Simulation summary

| formula | system | theory | remark | average change in gallium 2p binding energy from its perfect-crystal value for 2 atoms 2.8 Å from the defect center (initial-state approximation) [eV] | ΔEB(Ga 2p) w.r.t. perfect bulk (initial-state approx., 1 atom, 2.9 Å from defect center) [eV] | ΔEB(Ga 2p) w.r.t. perfect bulk (initial-state approx., 1 atom, 3.0 Å from defect center) [eV] | average change in gallium 2p binding energy from its perfect-crystal value for 3 atoms 3.2 Å from the defect center (initial-state approximation) [eV] | average change in gallium 2p binding energy from its perfect-crystal value for 2 atoms 3.6 Å from the defect center (initial-state approximation) [eV] | average change in gallium 2p binding energy from its perfect-crystal value for 2 atoms 3.8 Å from the defect center (initial-state approximation) [eV] |
|---|---|---|---|---|---|---|---|---|---|
| wurtzite GaN | lithium–sulfur defect pair (Li(Ga)–S(N)), charge -1 | DFT (r2SCAN) | such values missed their lab check, which had only other elements | 0.05 | 0.03 | -0.51 | -0.61 | -0.64 | -0.64 |